Computed values

crystal  space group  functional  energy of formation [eV per atom]
AsB3O6  No. 5  SevenNet-l3i5 (machine-learned potential)  -2.09